First-principles data

compound & space group & case & functional & remark & result \\
\hline
RuTi & Pm-3m, cubic & Ga solute, Δμ_i ≤ 0 and vacancy E_f ≥ 0 as the only bounds on the rich limits, no limits from other compounds & PBEsol on r2SCAN geometries & the same calculation in r2SCAN missed its lab check; this route is in doubt & activation energy for Ru-vacancy-mediated diffusion at equilibrium under Ru-rich conditions, referenced to the most stable site 9.03 eV; equilibrium activation energy Q for diffusion via Ti vacancies in the Ru-rich limit, measured from its lowest-energy site 5.05 eV; equilibrium activation energy Q for diffusion via Ru vacancies in the Ti-rich limit, measured from its lowest-energy site 5.27 eV; activation energy for Ti-vacancy-mediated diffusion at equilibrium under Ti-rich conditions, referenced to the most stable site 7.33 eV \\
bare TiN (100) substrate & - & surface Ti atom (bonded to 5 N, and to Cl of the adsorbate; level with the adsorbate-free surface's top heavy atom; one of 3 alike) beside reacted GaCl3 (split into ClGa (on Ti) and 2 × Cl (on Ti)), coverage 0.86 × 10¹⁴ cm⁻² & r2SCAN+rVV10 & other products may be lower & minimum bond distance r_min(Ti–N) 2.11 angstrom; distance from Ti to its farthest bonded N neighbor 2.13 angstrom; surface–adsorbate Ti–Cl bond length 2.44 angstrom \\
elementary step *WF6 + *AlH2 → *WF5 + *AlH2F on the W(110) surface & - & - & optB88-vdW//rev-vdW-DF2 & the same calculation in rev-vdW-DF2 missed its lab check; an adsorbed state has a lower form, perhaps behind a barrier; the path may rise further; only an estimate, as no saddle converged & energy barrier measured from the isolated adsorbed reactants 1.04 eV \\
2H-MoS2 & P63/mmc & Re on Mo's site, net spin 0 μB at charge +1 and 1 μB at charge 0 & r2SCAN + one-dimensional multiphonon theory with HSE06 coupling & other routes probably dominate; such values missed their lab check badly, and real capture can be far faster & direct non-radiative multiphonon capture cross-section for holes at room temperature, defect initially in charge state 0 1.4e-20 cm² \\
short-circuited capacitor of tetragonal P4mm PbTiO3 (001) between a SrO-terminated SrRuO3(001) bottom electrode and an Ag(001) top electrode & - & 17 cation planes terminated by TiO2, cubic perovskite SrRuO3 and fcc Ag electrodes strained to the film, abrupt, single domain, P pointing away from the top electrode & LDA on r2SCAN+rVV10 geometries & the same calculation in HSE06 missed its lab check; the top electrode is strained by up to 5.0%; sensitive to the k-mesh; carriers spilled into the film in r2SCAN+rVV10, so barriers and fields reflect a pinned band edge, not the interface & conduction-band offset from the electrode Fermi level (P away from the interface) 0.70 eV; electron Schottky barrier height with polarization pointing toward the interface -0.37 eV; p-type SBH (polarization away from the interface) 0.87 eV; hole injection barrier at the electrode to which the polarization points 1.94 eV \\
CH3NC(CH3)NCH2 adsorbed on Ru(10-15) precovered with 23.6 B per nm² & - & 1.35 nm² cell & optB88-vdW//rev-vdW-DF2 & the same calculation in rev-vdW-DF2 missed its lab check on clean surfaces; the surface itself rearranges; the search may have missed a lower arrangement of the layer & chemisorption or physisorption energy (negative if bound) -5.15 eV; ΔΔE_ads vs. clean surface (positive = weaker binding) -1.45 eV \\
a-Al2O3/a-SiO2 stack & - & Al atom (bonded to 3 O at 1.67 to 1.78 Å and 1 F at 1.76 Å; bonded to the added F; 1.2 Å into the amorphous Al2O3 from the interface) at an O vacancy with added 2 F (charge 0; 1.8 Å into the amorphous Al2O3 from the interface) in a stack & HSE06 & one small model of the interface; includes a wider rearrangement of the stack & q_IAO(Al) in the ground state 1.43 e \\
glassy Ga2O3 & - & O atom (of those within 4 Å) whose 1s level changes most at interstitial H (charge -1) & HSE06 on r2SCAN geometries & such values missed their lab check; a learned potential made the glass; some sites aren't minima in HSE06; some sites include a lasting rearrangement of the glass; most sites probably have a lower form & mean abs(C_Q) of ¹⁷O over 33 sites 4.85 MHz; smallest magnitude of C_Q = e²qQ/h for ¹⁷O among 33 sites 2.23 MHz; ¹⁷O NMR quadrupolar coupling magnitude abs(C_Q), highest of 33 sites 6.61 MHz; variability (1 SD) in the magnitude of the ¹⁷O QCC (C_Q) across 33 sites 1.08 MHz \\
reaction Ir(MeCp)(cod)* → Ir(MeCp)* + cod* on Ir(111) precovered with 1.2 (MeCp) per nm² & - & 1.61 nm² cell, cod: 1,5-cyclooctadiene & r2SCAN+rVV10//rev-vdW-DF2 & the same calculation in rev-vdW-DF2 missed its lab check on clean surfaces' barriers; a lower path, on which other bonds change too, may exist; DFT didn't follow the whole path; it binds differently on the clean surface; the clean surface's value is doubtful & E_TS(covered) − E_TS(clean), both relative to the gas phase 0.63 eV \\
o-HfO2 & Pca21, orthorhombic & nearest-neighbor Zr(Hf)–V(O) pair, charge -1, spin 1/2, on the O site with 4 Hf at a mean 2.18 Å, about C1 symmetry, nucleus: Hf with 6 O at 2.04 to 2.22 Å, 3.36 Å from the atom with the most spin & HSE06 & hardly checked against measurements for such a metal; the electron may be partly the host's own; the orbital term is left out, and may be large; the isotropic part lacks core polarization & isotropic hyperfine coupling constant of ¹⁷⁷Hf 61.9 MHz; dipolar ¹⁷⁷Hf hyperfine coupling constant T (A∥ = a_iso + 2T) 5.36 MHz \\
α-cristobalite SiO2(101) surface with 4.9 single silanol groups per nm² & - & band of the O-H stretch of weakly hydrogen-bonded OH bonded to Si (the lower in wavenumber of 2 such; one mode per cell) at the reacting site before the step O-HfI3* + NH3 → O-HfI2(NH2)* + HI (earlier: HfI4 binds at O-H and loses I as HI), A_cell = 1.6 nm² & rev-vdW-DF2 & such values missed their lab check in r2SCAN+rVV10 & harm. freq. 3459 cm^-1 \\
Ru at the Σ3(111)[1-10] coherent twin boundary in fcc Rh & - & solute in place of Rh, solute density per area 3.2 nm⁻² & LAK + Landauer transport & the same calculation in r2SCAN missed its lab check on pure metals' clean boundaries; the solute hardly binds there; the solute's site lies off the boundary plane; may not be converged & change in specific resistance relative to the clean grain boundary 0.0306 fΩ m²; area-normalized resistance 0.0978 fΩ m²; mean probability of electron backscattering at the interface 17.9 %; Landauer conductance per unit area 1.833 ×10¹⁵ S/m² \\
bare Cu2O (111) substrate & - & C atom (in CH3Al; bonded to 3 H and Al) of reacted AlMe3 (split into CH3Al (on O), CH3 (on O) and CH3CuO (with CuO from the slab, with no bond to the surface)), coverage 0.81 × 10¹⁴ cm⁻² & HSE06 ΔSCF on r2SCAN+rVV10 geometries & its lab check passed, but had no case like this; another termination may be more stable; the surface is metastable, as it has a lower form; includes a rearrangement of the slab; other products may be lower & C 1s core ionization energy (relative to the vacuum level of the surface with no adsorbate, calibrated using one experimental peak) 288.87 eV \\
wurtzite Al0.75Sc0.25N with O on 6.25% of the anion sites and compensating vacancies on 2.08% of the cation sites & - & (0001) film at -1% biaxial strain, one quasi-random Al35Sc12N45O3 cell, lowest unconstrained path found for polarization reversal in 48 formula units & r²SCAN & not checked against measurements & ΔE_sw (switching barrier) 70.3 meV per formula unit \\
cubic BAs & - & Mo(B), charge 0, 1 unpaired e⁻, defect conc. 1E20/cm³ & HSE06 (partly with r2SCAN force constants) + T-matrix and Boltzmann transport & the same calculation in r2SCAN missed its lab check; leaves out scattering by the defect's spin or reorientation; rough, as its electronic state depends on the k-points & κ_lat at room temperature with boundary scattering (L = 20 nm) 17.6 W/(m·K); κ_lat at room temperature with boundary scattering (L = 100 nm) 42.4 W/(m·K); κ_lat at room temperature with boundary scattering (L = 1000 nm) 73.7 W/(m·K) \\
Cu(P(CH3)3)Cp adsorbed on Al-terminated θ-CuAl2(001) precovered with 21.9 Cu per nm² & - & lateral cell area: 1.83 nm² & r2SCAN+rVV10//rev-vdW-DF2 & the same calculation in rev-vdW-DF2 missed its lab check on clean surfaces; the layer has a lower arrangement that the search missed; the layer is metastable & formation energy (against Cu(P(CH3)3)Cp(g)) -3.12 eV; ΔΔE_ads vs. clean surface (positive = weaker binding) -1.34 eV \\
amorphous 1:2:1 indium-gallium-zinc oxide & - & O atom (bonded to 3 In and 1 Ga; 3.16 Å from the defect) at an O vacancy (charge 0; the missing O was bonded to 1 In and 2 Ga; nearest metals Ga at 1.5 Å, Ga at 1.8 Å, In at 2.9 Å, In at 2.9 Å and Zn at 3.2 Å) & LAK on r2SCAN geometries & such values missed their lab check; a learned potential made the glass & electric quadrupole coupling constant C_Q of the O-17 nucleus 3.02 MHz \\
aqueous cleavage of the Si-Si bond of SiH-Si at a corner of a ten-atom cage cut from silicon and capped with H, as on a (111) face (a cluster model of silicon) by F⁻ with NH4⁺ & - & 3 additional explicit water molecules, 1 M preassociated etchant, direct pathway without adduct formation & ωB97M-V/SMD//B3LYP-D4 & this method missed its lab check; no saddle was found, so a constrained structure stands in for it & electronic energy of the first transition state relative to the separated reactants (Si-F forms and Si-Si breaks) 54.3 kJ/mol \\
tetragonal rutile SnO2 & - & nearest-neighbor Ga(Sn)–Nb(Sn) pair, charge +1, spin 1/2, about Cs symmetry, nucleus: Sn with 6 O at 2.06 to 2.07 Å, 4.67 Å from the atom with the most spin & HSE06 & the isotropic part lacks core polarization & principal ¹¹⁹Sn hyperfine coupling constant of smallest magnitude 12.6 MHz; A(¹¹⁹Sn) principal value (middle in magnitude) 12.7 MHz; largest-magnitude ¹¹⁹Sn A-tensor principal component 13.8 MHz \\
amorphous 5:1:6 indium-gallium-zinc oxide & - & O atom (bonded to 4 In; 2.61 Å from the defect) at an O vacancy holding one H (charge -1; as H on metal; the missing O was bonded to 4 In; nearest metals In at 1.5 Å, In at 2.1 Å, In at 2.2 Å, In at 2.5 Å and Zn at 3.7 Å) & r²SCAN & such values missed their lab check; a learned potential made the glass; it may ionize in a larger cell; metals trap two of the electrons, and in HSE06 such forms are almost never as stable as charge +1 & electric quadrupole coupling constant C_Q of the O-17 nucleus 2.58 MHz; EFG tensor asymmetry 0.76 \\
Cl on O's site in amorphous In-Ga-Zn oxide (In:Ga:Zn = 2:1:1) & - & Fermi level at the conduction band minimum, against ½Cl2 and ½O2 & HSE06 (relaxed in HSE06) & a learned potential made the glass; not checked against measurements & site-to-site standard deviation of the formation energy in charge state +1 0.52 eV \\
bixbyite Sc2O3 & - & Re(Sc), site 8a, first coordination shell 6 × O, average site–O distance 2.12 Å & G₀W₀@r2SCAN + r2SCAN relaxation energies & spin-orbit coupling matters here, and is left out; less sure for a partly filled d or f shell; an unsure finite-size correction; the host's gap may be too narrow; not converged with the cell's size; not checked against measurements & ε(4+/3+) − E_v 1.17 eV \\
bare NiAl (110) substrate & - & C atom (bonded to 3 H and N; C-N 1.47 Å; one of 6 alike) of intact adsorbed Ti(NMe2)4, coverage 1.08 × 10¹⁴ cm⁻² & RPBE ΔSCF on r2SCAN+rVV10 geometries & not checked against measurements & core-level C 1s binding-energy shift (relative to C bonded to 3 H and N in gaseous Ti(NMe2)4, a mean over 8 such atoms, after adding the adsorbate-free surface's work function) -0.74 eV \\
vacancy-mediated diffusion of substitutional Co paired with a vacancy on the Al sublattice along the Σ3 (111)[1-10] symmetric tilt boundary of CsCl-type IrAl & - & - & r²SCAN & not checked against measurements; the defect probably lies lower away from the boundary & migration energy along [1-10] 1.09 eV; migration energy along [11-2] 1.09 eV \\